DFT results

Na$_2$Zn$_3$(SeO$_3$)$_4$ (C2/c) | revPBE+D3 | formation energy -1.15 eV/atom
europium(II,III) sulfide (I-43d) | PBE | formation energy -1.95 eV/atom